Relaxed structures from a DFT study of these cases:
- dimethylbis(methylcyclopentadienyl)hafnium adsorbed on bare Cu(111)
- the reaction Hf(MeCp)2Me2 → Hf(MeCp)2Me* + Me* (Hf(MeCp)2Me2 = dimethylbis(methylcyclopentadienyl)hafnium) on bare Cu(111)
- the reaction Hf(MeCp)2Me2 → C14H19Hf* + H* (by C-H scission; Hf(MeCp)2Me2 = dimethylbis(methylcyclopentadienyl)hafnium) on bare Cu(111)
- the reaction Hf(MeCp)2Me2 → Hf(MeCp)Me2* + MeCp* (Hf(MeCp)2Me2 = dimethylbis(methylcyclopentadienyl)hafnium) on bare Cu(111)

They can include metastable forms and reference structures, such as a clean host or a free molecule. Learned potentials proposed many of the starting structures, and made any amorphous part.

A slab (C14Cu108H20Hf), relaxed in r2SCAN+rVV10 with the first 54 atoms held:
143
Lattice="13.0813 0 0 -6.5407 11.3288 0 0 0 30" pbc="T T F"
Cu 2.907 0 6
Cu 7.267 0 6
Cu 11.628 0 6
Cu 0.727 1.259 6
Cu 5.087 1.259 6
Cu 9.448 1.259 6
Cu -1.454 2.518 6
Cu 2.907 2.518 6
Cu 7.267 2.518 6
Cu 0.727 3.776 6
Cu 5.087 3.776 6
Cu 9.448 3.776 6
Cu -1.454 5.035 6
Cu 2.907 5.035 6
Cu 7.267 5.035 6
Cu -3.634 6.294 6
Cu 0.727 6.294 6
Cu 5.087 6.294 6
Cu -1.454 7.552 6
Cu 2.907 7.552 6
Cu 7.267 7.552 6
Cu -3.634 8.811 6
Cu 0.727 8.811 6
Cu 5.087 8.811 6
Cu -5.814 10.07 6
Cu -1.454 10.07 6
Cu 2.907 10.07 6
Cu 1.454 0 8.056
Cu 5.814 0 8.056
Cu 10.174 0 8.056
Cu -0.727 1.259 8.056
Cu 3.634 1.259 8.056
Cu 7.994 1.259 8.056
Cu 1.454 2.518 8.056
Cu 5.814 2.518 8.056
Cu 10.174 2.518 8.056
Cu -0.727 3.776 8.056
Cu 3.634 3.776 8.056
Cu 7.994 3.776 8.056
Cu -2.907 5.035 8.056
Cu 1.454 5.035 8.056
Cu 5.814 5.035 8.056
Cu -0.727 6.294 8.056
Cu 3.634 6.294 8.056
Cu 7.994 6.294 8.056
Cu -2.907 7.552 8.056
Cu 1.454 7.552 8.056
Cu 5.814 7.552 8.056
Cu -5.087 8.811 8.056
Cu -0.727 8.811 8.056
Cu 3.634 8.811 8.056
Cu -2.907 10.07 8.056
Cu 1.454 10.07 8.056
Cu 5.814 10.07 8.056
Cu 8.717 0.002 10.099
Cu 13.078 0.001 10.098
Cu 2.177 1.253 10.098
Cu 6.537 1.254 10.096
Cu 10.9 1.258 10.099
Cu -0.001 2.516 10.099
Cu 4.356 2.511 10.09
Cu 8.722 2.517 10.099
Cu -2.177 3.776 10.099
Cu 2.179 3.771 10.094
Cu 6.543 3.775 10.098
Cu 0.003 5.033 10.098
Cu 4.361 5.042 10.109
Cu 8.724 5.035 10.101
Cu -2.176 6.292 10.099
Cu 2.179 6.294 10.098
Cu 6.531 6.289 10.12
Cu -4.356 7.55 10.093
Cu 4.361 7.546 10.114
Cu 0 7.553 10.099
Cu -2.178 8.81 10.098
Cu 2.178 8.815 10.096
Cu 6.537 8.814 10.092
Cu -4.361 10.068 10.099
Cu -0.001 10.069 10.1
Cu 4.356 10.073 10.095
Cu -2.183 11.325 10.099
Cu 2.905 -0.001 12.141
Cu 11.627 0.002 12.141
Cu 0.726 1.257 12.138
Cu 5.084 1.251 12.137
Cu 9.448 1.254 12.139
Cu -1.451 2.513 12.139
Cu 2.903 2.511 12.133
Cu 7.268 2.503 12.126
Cu 0.721 3.771 12.139
Cu 5.084 3.755 12.107
Cu 9.46 3.764 12.134
Cu -1.451 5.033 12.136
Cu 2.886 5.025 12.12
Cu 7.282 5.02 12.132
Cu -3.624 6.299 12.133
Cu 0.72 6.292 12.139
Cu -1.452 7.553 12.14
Cu 2.885 7.559 12.127
Cu 7.28 7.568 12.104
Cu -3.627 8.815 12.135
Cu 0.721 8.813 12.14
Cu 5.086 8.829 12.122
Cu -5.813 10.077 12.134
Cu -1.455 10.069 12.14
Cu 2.903 10.072 12.135
Cu 0.723 11.327 12.141
Cu 5.074 6.296 12.193
H 5.026 5.608 14.124
H 7.544 4.532 14.356
H 5.599 7.308 14.418
H 8.275 6.131 14.67
H 5.343 3.079 14.752
H 2.977 4.482 14.849
C 5.024 6.468 14.828
H 7.229 8.764 14.796
H 3.99 6.786 14.98
C 7.959 5.191 15.143
H -4.238 8.269 15.315
H 8.861 4.693 15.511
C 7.902 8.704 15.658
C 5.342 3.344 15.804
C 2.93 4.289 15.925
H -4.973 9.733 15.963
H 2.257 3.438 16.062
H 2.474 5.155 16.407
H 7.344 2.649 16.474
C 4.276 3.977 16.488
Hf 6.239 5.609 16.525
C 6.398 3.111 16.712
C 7.311 7.929 16.787
H 5.194 8.603 16.807
C 5.976 8.005 17.251
H 9.036 6.747 17.53
C 7.999 7.029 17.636
C 4.7 4.166 17.827
C 6.005 3.621 17.969
C 5.843 7.171 18.387
H 4.108 4.608 18.615
C 7.103 6.566 18.627
H 6.585 3.585 18.878
H 4.949 7.035 18.974
H 7.341 5.887 19.431

A slab (C14Cu108H20Hf), relaxed in r2SCAN+rVV10 with the first 54 atoms held:
143
Lattice="13.0813 0 0 -6.5407 11.3288 0 0 0 30" pbc="T T F"
Cu 2.907 0 6
Cu 7.267 0 6
Cu 11.628 0 6
Cu 0.727 1.259 6
Cu 5.087 1.259 6
Cu 9.448 1.259 6
Cu -1.454 2.518 6
Cu 2.907 2.518 6
Cu 7.267 2.518 6
Cu 0.727 3.776 6
Cu 5.087 3.776 6
Cu 9.448 3.776 6
Cu -1.454 5.035 6
Cu 2.907 5.035 6
Cu 7.267 5.035 6
Cu -3.634 6.294 6
Cu 0.727 6.294 6
Cu 5.087 6.294 6
Cu -1.454 7.552 6
Cu 2.907 7.552 6
Cu 7.267 7.552 6
Cu -3.634 8.811 6
Cu 0.727 8.811 6
Cu 5.087 8.811 6
Cu -5.814 10.07 6
Cu -1.454 10.07 6
Cu 2.907 10.07 6
Cu 1.454 0 8.056
Cu 5.814 0 8.056
Cu 10.174 0 8.056
Cu -0.727 1.259 8.056
Cu 3.634 1.259 8.056
Cu 7.994 1.259 8.056
Cu 1.454 2.518 8.056
Cu 5.814 2.518 8.056
Cu 10.174 2.518 8.056
Cu -0.727 3.776 8.056
Cu 3.634 3.776 8.056
Cu 7.994 3.776 8.056
Cu -2.907 5.035 8.056
Cu 1.454 5.035 8.056
Cu 5.814 5.035 8.056
Cu -0.727 6.294 8.056
Cu 3.634 6.294 8.056
Cu 7.994 6.294 8.056
Cu -2.907 7.552 8.056
Cu 1.454 7.552 8.056
Cu 5.814 7.552 8.056
Cu -5.087 8.811 8.056
Cu -0.727 8.811 8.056
Cu 3.634 8.811 8.056
Cu -2.907 10.07 8.056
Cu 1.454 10.07 8.056
Cu 5.814 10.07 8.056
Cu 8.718 0 10.1
Cu 13.078 0.001 10.096
Cu 2.177 1.255 10.099
Cu 6.536 1.253 10.094
Cu 10.9 1.26 10.099
Cu 0 2.516 10.1
Cu 4.356 2.506 10.09
Cu 8.72 2.515 10.096
Cu -2.178 3.777 10.097
Cu 2.18 3.772 10.098
Cu 6.543 3.781 10.11
Cu 0.005 5.033 10.098
Cu 4.36 5.03 10.093
Cu 8.714 5.033 10.114
Cu -2.175 6.291 10.095
Cu 2.18 6.292 10.099
Cu 6.549 6.291 10.119
Cu 8.716 7.549 10.112
Cu 0.004 7.551 10.098
Cu 4.36 7.554 10.093
Cu -2.178 8.807 10.096
Cu 2.18 8.812 10.098
Cu 6.54 8.808 10.104
Cu -4.362 10.069 10.097
Cu 0 10.067 10.099
Cu 4.356 10.077 10.091
Cu -2.183 11.323 10.1
Cu 2.906 -0.001 12.14
Cu 11.626 0.001 12.138
Cu 0.725 1.259 12.14
Cu 5.084 1.25 12.139
Cu 9.448 1.253 12.138
Cu -1.45 2.514 12.139
Cu 2.901 2.51 12.139
Cu 7.267 2.496 12.122
Cu 0.727 3.773 12.14
Cu 5.068 3.753 12.11
Cu 9.46 3.76 12.128
Cu -1.445 5.03 12.135
Cu 2.899 5.028 12.137
Cu -3.61 6.289 12.124
Cu 0.728 6.291 12.14
Cu 5.063 6.293 12.101
Cu -1.445 7.551 12.133
Cu 2.9 7.553 12.14
Cu -3.624 8.82 12.126
Cu 0.727 8.808 12.139
Cu 5.069 8.825 12.116
Cu -5.815 10.085 12.13
Cu -1.451 10.068 12.137
Cu 2.903 10.07 12.14
Cu 0.724 11.322 12.139
Cu 7.272 5.016 12.181
Cu 7.268 7.578 12.161
H 5.378 5.988 14.335
C 6.433 6.127 14.548
H -3.057 8.351 14.61
H 7.182 4.027 14.722
C 7.382 5.088 14.761
C 7.078 7.369 14.841
H 6.62 8.348 14.806
H 3.277 5.597 15.116
C 8.591 5.695 15.187
C 8.419 7.098 15.225
H 9.494 5.169 15.46
C -3.62 8.116 15.525
H 4.032 4.171 15.839
H 4.333 7.905 15.896
H -4.058 9.047 15.884
C 3.485 5.091 16.063
H -2.903 7.757 16.264
H 2.522 4.796 16.487
C 4.554 7.346 16.795
C 4.226 5.985 17.007
Hf 6.75 6.12 16.989
H 6.283 3.279 17.133
H 8.008 3.613 17.236
C 7.022 3.973 17.547
C 5.216 7.839 17.944
H -3.765 6.523 18.051
H 5.602 8.838 18.078
C 4.682 5.646 18.308
C 8.338 6.935 18.321
H 8.43 8.026 18.304
H 6.966 3.88 18.638
H 4.579 4.677 18.773
C 5.283 6.786 18.886
H 8.14 6.652 19.36
H 5.733 6.842 19.865

A slab (C14Cu108H20Hf), relaxed in r2SCAN+rVV10 with the first 54 atoms held:
143
Lattice="13.0813 0 0 -6.5407 11.3288 0 0 0 30" pbc="T T F"
Cu 2.907 0 6
Cu 7.267 0 6
Cu 11.628 0 6
Cu 0.727 1.259 6
Cu 5.087 1.259 6
Cu 9.448 1.259 6
Cu -1.454 2.518 6
Cu 2.907 2.518 6
Cu 7.267 2.518 6
Cu 0.727 3.776 6
Cu 5.087 3.776 6
Cu 9.448 3.776 6
Cu -1.454 5.035 6
Cu 2.907 5.035 6
Cu 7.267 5.035 6
Cu -3.634 6.294 6
Cu 0.727 6.294 6
Cu 5.087 6.294 6
Cu -1.454 7.552 6
Cu 2.907 7.552 6
Cu 7.267 7.552 6
Cu -3.634 8.811 6
Cu 0.727 8.811 6
Cu 5.087 8.811 6
Cu -5.814 10.07 6
Cu -1.454 10.07 6
Cu 2.907 10.07 6
Cu 1.454 0 8.056
Cu 5.814 0 8.056
Cu 10.174 0 8.056
Cu -0.727 1.259 8.056
Cu 3.634 1.259 8.056
Cu 7.994 1.259 8.056
Cu 1.454 2.518 8.056
Cu 5.814 2.518 8.056
Cu 10.174 2.518 8.056
Cu -0.727 3.776 8.056
Cu 3.634 3.776 8.056
Cu 7.994 3.776 8.056
Cu -2.907 5.035 8.056
Cu 1.454 5.035 8.056
Cu 5.814 5.035 8.056
Cu -0.727 6.294 8.056
Cu 3.634 6.294 8.056
Cu 7.994 6.294 8.056
Cu -2.907 7.552 8.056
Cu 1.454 7.552 8.056
Cu 5.814 7.552 8.056
Cu -5.087 8.811 8.056
Cu -0.727 8.811 8.056
Cu 3.634 8.811 8.056
Cu -2.907 10.07 8.056
Cu 1.454 10.07 8.056
Cu 5.814 10.07 8.056
Cu 8.719 0 10.1
Cu 2.177 1.256 10.095
Cu 6.543 1.259 10.096
Cu 10.899 1.255 10.098
Cu -0.002 2.517 10.101
Cu 4.36 2.515 10.094
Cu 8.722 2.516 10.1
Cu 2.179 3.783 10.129
Cu 6.544 3.777 10.093
Cu 10.899 3.773 10.097
Cu -0.001 5.031 10.102
Cu 4.351 5.035 10.112
Cu 8.724 5.034 10.099
Cu -2.182 6.295 10.097
Cu 2.184 6.287 10.111
Cu 6.546 6.292 10.093
Cu -4.36 7.551 10.099
Cu -0.003 7.556 10.093
Cu 4.361 7.554 10.092
Cu -2.183 8.812 10.099
Cu 2.175 8.816 10.091
Cu 6.54 8.809 10.1
Cu -4.364 10.067 10.097
Cu -0.003 10.073 10.099
Cu 4.358 10.069 10.1
Cu -2.182 11.327 10.096
Cu 6.537 11.324 10.097
Cu 5.094 1.247 12.129
Cu 0.72 1.25 12.127
Cu 9.444 1.257 12.139
Cu 2.916 2.495 12.117
Cu 7.269 2.513 12.138
Cu 11.615 2.511 12.137
Cu 5.104 3.766 12.116
Cu 9.442 3.774 12.14
Cu -1.473 5.035 12.128
Cu 7.268 5.034 12.136
Cu 0.707 6.305 12.111
Cu 5.104 6.308 12.115
Cu 9.442 6.293 12.139
Cu -1.461 7.554 12.137
Cu 2.91 7.578 12.111
Cu 7.27 7.555 12.139
Cu -3.636 8.809 12.139
Cu 0.724 8.813 12.136
Cu 5.089 8.816 12.14
Cu -1.455 10.067 12.139
Cu 2.905 10.075 12.141
Cu 7.265 10.067 12.139
Cu -3.635 11.317 12.13
Cu 0.726 11.326 12.138
Cu 5.085 11.327 12.14
Cu 0.701 3.765 12.151
Cu 2.91 5.043 12.196
H 3.355 5.965 14.459
H 2.408 0.805 14.633
C 2.831 5.033 14.623
H 0.695 5.684 14.727
C 1.424 4.89 14.802
H 4.482 3.531 14.865
C 3.426 3.76 14.906
H 5.645 5.681 15.032
C 2.399 2.847 15.242
C 1.169 3.555 15.181
H 0.199 3.141 15.416
H 4.976 7.284 15.368
C 2.566 1.398 15.545
C 5.513 6.44 15.808
H 3.571 1.175 15.904
H 6.514 6.798 16.066
H 1.842 1.058 16.285
H 0.987 7.075 16.888
C 4.826 5.909 17.024
Hf 2.582 4.698 17.053
H 5.634 3.839 17.198
H -0.048 5.682 17.181
C 0.914 6.135 17.447
C 5.018 4.627 17.607
H 3.605 7.633 17.714
H 0.853 2.66 17.948
C 3.966 6.63 17.885
C 1.812 3.032 18.323
H 2.481 2.17 18.412
H 0.873 6.401 18.508
C 4.321 4.583 18.839
C 3.661 5.817 19.005
H 1.646 3.408 19.339
H 4.279 3.743 19.514
H 3.014 6.087 19.825

A slab (C14Cu108H20Hf), relaxed in r2SCAN+rVV10 with the first 54 atoms held:
143
Lattice="13.0813 0 0 -6.5407 11.3288 0 0 0 30" pbc="T T F"
Cu 2.907 0 6
Cu 7.267 0 6
Cu 11.628 0 6
Cu 0.727 1.259 6
Cu 5.087 1.259 6
Cu 9.448 1.259 6
Cu -1.454 2.518 6
Cu 2.907 2.518 6
Cu 7.267 2.518 6
Cu 0.727 3.776 6
Cu 5.087 3.776 6
Cu 9.448 3.776 6
Cu -1.454 5.035 6
Cu 2.907 5.035 6
Cu 7.267 5.035 6
Cu -3.634 6.294 6
Cu 0.727 6.294 6
Cu 5.087 6.294 6
Cu -1.454 7.552 6
Cu 2.907 7.552 6
Cu 7.267 7.552 6
Cu -3.634 8.811 6
Cu 0.727 8.811 6
Cu 5.087 8.811 6
Cu -5.814 10.07 6
Cu -1.454 10.07 6
Cu 2.907 10.07 6
Cu 1.454 0 8.056
Cu 5.814 0 8.056
Cu 10.174 0 8.056
Cu -0.727 1.259 8.056
Cu 3.634 1.259 8.056
Cu 7.994 1.259 8.056
Cu 1.454 2.518 8.056
Cu 5.814 2.518 8.056
Cu 10.174 2.518 8.056
Cu -0.727 3.776 8.056
Cu 3.634 3.776 8.056
Cu 7.994 3.776 8.056
Cu -2.907 5.035 8.056
Cu 1.454 5.035 8.056
Cu 5.814 5.035 8.056
Cu -0.727 6.294 8.056
Cu 3.634 6.294 8.056
Cu 7.994 6.294 8.056
Cu -2.907 7.552 8.056
Cu 1.454 7.552 8.056
Cu 5.814 7.552 8.056
Cu -5.087 8.811 8.056
Cu -0.727 8.811 8.056
Cu 3.634 8.811 8.056
Cu -2.907 10.07 8.056
Cu 1.454 10.07 8.056
Cu 5.814 10.07 8.056
Cu 4.359 0 10.097
Cu 13.08 0 10.1
Cu 2.18 1.259 10.099
Cu 6.54 1.255 10.1
Cu 10.898 1.254 10.092
Cu 0.002 2.514 10.093
Cu 4.362 2.516 10.1
Cu 8.719 2.513 10.094
Cu -2.175 3.781 10.11
Cu 2.186 3.776 10.093
Cu 6.539 3.771 10.095
Cu -0.006 5.034 10.109
Cu 4.363 5.033 10.099
Cu 8.72 5.037 10.102
Cu -2.182 6.287 10.132
Cu 2.185 6.292 10.093
Cu 6.539 6.294 10.096
Cu 0 7.552 10.097
Cu 4.361 7.552 10.1
Cu 8.72 7.55 10.103
Cu -2.181 8.811 10.098
Cu 2.182 8.809 10.098
Cu 6.539 8.813 10.097
Cu -4.363 10.072 10.096
Cu 0.001 10.069 10.097
Cu 4.359 10.068 10.099
Cu 2.178 11.324 10.099
Cu 2.907 0 12.135
Cu 7.268 0 12.141
Cu 0.731 1.251 12.138
Cu 5.088 1.257 12.139
Cu 9.447 1.253 12.134
Cu 2.91 2.512 12.139
Cu 7.263 2.513 12.137
Cu 11.635 2.493 12.116
Cu 0.743 3.761 12.117
Cu 5.083 3.772 12.139
Cu 9.436 3.761 12.111
Cu 2.909 5.031 12.136
Cu 7.246 5.03 12.125
Cu 0.745 6.298 12.118
Cu 5.082 6.292 12.137
Cu -1.443 7.568 12.133
Cu 2.909 7.553 12.138
Cu 7.252 7.556 12.133
Cu -3.638 8.818 12.123
Cu 0.733 8.818 12.134
Cu 5.084 8.81 12.139
Cu -1.45 10.079 12.13
Cu 2.907 10.069 12.139
Cu 7.265 10.069 12.139
Cu 5.087 11.32 12.138
Cu -1.44 5.026 12.186
Cu 9.418 6.3 12.154
H 9.792 4.004 14.56
H -0.628 4.526 14.587
C -2.828 4.972 14.703
C -1.425 5.248 14.7
H -2.583 9.272 14.659
H 11.518 2.304 14.897
C -3.501 6.182 15.004
C -1.262 6.629 15.008
H 8.512 6.301 15.118
H -0.317 7.141 15.108
C -2.538 7.207 15.199
C -2.821 8.634 15.52
H 0.058 2.557 15.563
C -0.949 2.205 15.798
H -3.874 8.784 15.759
H 12.206 1.133 16.004
H -2.217 8.987 16.359
H 9.351 2.652 16.669
C -1.538 2.916 16.973
Hf -2.167 5.388 17.052
C 10.161 3.015 17.287
H 0.492 6.31 17.519
H -0.618 7.666 17.655
H -3.879 7.507 17.796
H 8.247 6.032 17.887
C -0.494 6.604 17.897
C -0.827 3.499 18.048
H 0.247 3.6 18.107
C 9.24 6.451 18.08
C 10.031 3.612 18.564
C -1.757 3.922 19.029
H -0.454 6.518 18.987
H 9.104 3.824 19.073
H -3.684 6.408 19.163
H -1.516 4.421 19.955

A slab (C14Cu108H20Hf), relaxed in r2SCAN+rVV10 with the first 54 atoms held:
143
Lattice="13.0813 0 0 -6.5407 11.3288 0 0 0 30" pbc="T T F"
Cu 2.907 0 6
Cu 7.267 0 6
Cu 11.628 0 6
Cu 0.727 1.259 6
Cu 5.087 1.259 6
Cu 9.448 1.259 6
Cu -1.454 2.518 6
Cu 2.907 2.518 6
Cu 7.267 2.518 6
Cu 0.727 3.776 6
Cu 5.087 3.776 6
Cu 9.448 3.776 6
Cu -1.454 5.035 6
Cu 2.907 5.035 6
Cu 7.267 5.035 6
Cu -3.634 6.294 6
Cu 0.727 6.294 6
Cu 5.087 6.294 6
Cu -1.454 7.552 6
Cu 2.907 7.552 6
Cu 7.267 7.552 6
Cu -3.634 8.811 6
Cu 0.727 8.811 6
Cu 5.087 8.811 6
Cu -5.814 10.07 6
Cu -1.454 10.07 6
Cu 2.907 10.07 6
Cu 1.454 0 8.056
Cu 5.814 0 8.056
Cu 10.174 0 8.056
Cu -0.727 1.259 8.056
Cu 3.634 1.259 8.056
Cu 7.994 1.259 8.056
Cu 1.454 2.518 8.056
Cu 5.814 2.518 8.056
Cu 10.174 2.518 8.056
Cu -0.727 3.776 8.056
Cu 3.634 3.776 8.056
Cu 7.994 3.776 8.056
Cu -2.907 5.035 8.056
Cu 1.454 5.035 8.056
Cu 5.814 5.035 8.056
Cu -0.727 6.294 8.056
Cu 3.634 6.294 8.056
Cu 7.994 6.294 8.056
Cu -2.907 7.552 8.056
Cu 1.454 7.552 8.056
Cu 5.814 7.552 8.056
Cu -5.087 8.811 8.056
Cu -0.727 8.811 8.056
Cu 3.634 8.811 8.056
Cu -2.907 10.07 8.056
Cu 1.454 10.07 8.056
Cu 5.814 10.07 8.056
Cu 8.718 0.006 10.088
Cu 2.181 1.253 10.089
Cu 6.535 1.259 10.087
Cu 10.902 1.26 10.094
Cu -0.001 2.51 10.092
Cu 4.373 2.543 10.13
Cu 8.724 2.52 10.084
Cu -2.174 3.776 10.09
Cu 2.187 3.78 10.091
Cu 6.521 3.774 10.129
Cu 0 5.032 10.088
Cu 8.709 5.035 10.094
Cu -2.177 6.29 10.094
Cu 2.19 6.282 10.092
Cu 6.511 6.296 10.138
Cu -4.358 7.547 10.085
Cu 4.369 7.53 10.127
Cu -0.003 7.554 10.09
Cu -2.183 8.805 10.096
Cu 2.179 8.813 10.087
Cu 6.541 8.81 10.084
Cu -4.362 10.063 10.094
Cu -0.005 10.068 10.092
Cu 4.353 10.074 10.085
Cu -2.19 11.321 10.084
Cu 6.54 11.327 10.097
Cu 4.396 5.031 10.24
Cu 11.627 0.011 12.134
Cu 5.073 1.212 12.076
Cu 0.719 1.255 12.139
Cu 9.454 1.254 12.136
Cu 2.873 2.505 12.099
Cu 7.306 2.494 12.081
Cu 11.624 2.517 12.136
Cu 0.702 3.767 12.114
Cu 9.456 3.772 12.111
Cu -1.46 5.033 12.135
Cu 2.875 5.018 12.149
Cu 7.268 5.052 12.127
Cu -3.625 6.298 12.118
Cu 0.702 6.294 12.113
Cu -1.458 7.549 12.139
Cu 2.859 7.562 12.084
Cu 7.291 7.572 12.097
Cu -3.632 8.81 12.139
Cu 0.712 8.81 12.136
Cu 5.103 8.856 12.075
Cu -5.807 10.078 12.136
Cu -1.46 10.057 12.133
Cu 2.9 10.079 12.117
Cu -3.644 11.321 12.131
Cu 0.73 11.309 12.121
Cu 5.094 3.786 12.442
Cu 5.061 6.293 12.441
H 4.855 1.978 14.099
H 6.563 2.463 14.135
H 3.645 7.682 14.114
H 5.371 8.093 14.137
C 5.539 2.817 14.304
H 8.29 4.802 14.329
H 1.826 5.007 14.271
C 4.648 7.28 14.306
H 7.354 7.25 14.833
H 2.925 2.692 15.02
C 2.455 4.855 15.142
Hf 5.079 5.047 15.119
C 7.683 5.086 15.181
H 1.79 7.53 15.193
H 5.481 2.838 15.409
H 4.659 7.237 15.413
H 8.183 2.393 15.531
C 7.203 6.382 15.457
C 3.014 3.628 15.552
C 2.735 5.839 16.121
C 2.137 7.203 16.175
C 7.333 4.229 16.255
C 7.83 2.838 16.461
H 2.828 7.952 16.566
C 6.502 6.329 16.684
C 3.7 3.853 16.766
H 1.265 7.183 16.834
H 7.073 2.18 16.893
C 3.537 5.225 17.107
H 8.677 2.859 17.152
C 6.578 4.996 17.167
H 6.036 7.162 17.19
H 4.212 3.108 17.357
H 3.904 5.705 18.002
H 6.176 4.637 18.102

A slab (C14Cu108H20Hf), relaxed in r2SCAN+rVV10 with the first 54 atoms held:
143
Lattice="13.0813 0 0 -6.5407 11.3288 0 0 0 30" pbc="T T F"
Cu 2.907 0 6
Cu 7.267 0 6
Cu 11.628 0 6
Cu 0.727 1.259 6
Cu 5.087 1.259 6
Cu 9.448 1.259 6
Cu -1.454 2.518 6
Cu 2.907 2.518 6
Cu 7.267 2.518 6
Cu 0.727 3.776 6
Cu 5.087 3.776 6
Cu 9.448 3.776 6
Cu -1.454 5.035 6
Cu 2.907 5.035 6
Cu 7.267 5.035 6
Cu -3.634 6.294 6
Cu 0.727 6.294 6
Cu 5.087 6.294 6
Cu -1.454 7.552 6
Cu 2.907 7.552 6
Cu 7.267 7.552 6
Cu -3.634 8.811 6
Cu 0.727 8.811 6
Cu 5.087 8.811 6
Cu -5.814 10.07 6
Cu -1.454 10.07 6
Cu 2.907 10.07 6
Cu 1.454 0 8.056
Cu 5.814 0 8.056
Cu 10.174 0 8.056
Cu -0.727 1.259 8.056
Cu 3.634 1.259 8.056
Cu 7.994 1.259 8.056
Cu 1.454 2.518 8.056
Cu 5.814 2.518 8.056
Cu 10.174 2.518 8.056
Cu -0.727 3.776 8.056
Cu 3.634 3.776 8.056
Cu 7.994 3.776 8.056
Cu -2.907 5.035 8.056
Cu 1.454 5.035 8.056
Cu 5.814 5.035 8.056
Cu -0.727 6.294 8.056
Cu 3.634 6.294 8.056
Cu 7.994 6.294 8.056
Cu -2.907 7.552 8.056
Cu 1.454 7.552 8.056
Cu 5.814 7.552 8.056
Cu -5.087 8.811 8.056
Cu -0.727 8.811 8.056
Cu 3.634 8.811 8.056
Cu -2.907 10.07 8.056
Cu 1.454 10.07 8.056
Cu 5.814 10.07 8.056
Cu 10.904 1.25 10.103
Cu 2.187 1.257 10.095
Cu 6.539 1.256 10.096
Cu 0.009 2.518 10.087
Cu 4.362 2.516 10.101
Cu 8.72 2.527 10.1
Cu 2.187 3.775 10.098
Cu 6.538 3.778 10.099
Cu 10.892 3.781 10.099
Cu 0.002 5.033 10.096
Cu 4.36 5.035 10.1
Cu 8.721 5.033 10.114
Cu -2.183 6.296 10.098
Cu 2.179 6.289 10.1
Cu 6.539 6.295 10.098
Cu -0.001 7.549 10.1
Cu 4.358 7.55 10.097
Cu 8.718 7.555 10.098
Cu -2.182 8.81 10.1
Cu 2.177 8.803 10.095
Cu 6.54 8.811 10.099
Cu -4.359 10.07 10.097
Cu -0.004 10.063 10.098
Cu 4.362 10.075 10.115
Cu -2.178 11.327 10.1
Cu 2.173 11.319 10.087
Cu 6.533 11.327 10.115
Cu 9.42 1.247 12.082
Cu 0.746 1.265 12.124
Cu 5.083 1.255 12.143
Cu -1.43 2.527 12.081
Cu 2.911 2.518 12.143
Cu 7.248 2.513 12.13
Cu 0.736 3.78 12.134
Cu 5.083 3.775 12.14
Cu -1.443 5.05 12.123
Cu 2.908 5.033 12.141
Cu 7.258 5.036 12.137
Cu -3.635 6.301 12.134
Cu 0.73 6.293 12.142
Cu 5.085 6.29 12.141
Cu 2.905 7.547 12.137
Cu 7.267 7.548 12.139
Cu -1.454 7.555 12.14
Cu -3.633 8.811 12.141
Cu 0.721 8.806 12.142
Cu 5.089 8.796 12.131
Cu -5.805 10.06 12.132
Cu -1.456 10.067 12.141
Cu 2.888 10.054 12.123
Cu -3.632 11.326 12.138
Cu 0.715 11.322 12.134
Cu 9.444 3.776 12.174
Cu 5.088 11.324 12.193
H 11.96 0.806 14.194
H 9.321 2.881 14.23
H 10.315 0.043 14.261
H 10.957 3.634 14.337
C 11.232 0.262 14.827
C 10.051 3.371 14.902
H 1.027 0.711 15
H 7.203 2.97 15.043
H 8.037 0.34 15.148
H 5.143 10.642 15.128
H 0.147 3.293 15.254
H 9.6 4.302 15.257
C 0.993 0.609 16.088
C 8.363 0.662 16.129
C 7.192 2.971 16.136
C -0.182 2.914 16.214
H -5.846 10.916 16.324
Hf 10.634 1.779 16.384
H 6.16 2.777 16.443
H 2.015 0.749 16.453
H 7.459 3.971 16.478
C 0.091 1.62 16.712
C 8.092 1.925 16.703
H 2.948 10.223 16.879
C 2.587 11.227 17.044
H -1.318 4.631 17.065
C -0.954 3.62 17.168
C -0.561 1.514 17.969
C 8.738 1.955 17.966
C 9.355 0.693 18.187
C -1.184 2.757 18.26
H 12.543 0.647 18.614
H 8.714 2.782 18.661
H 9.903 0.4 19.07
H 11.341 2.994 19.154
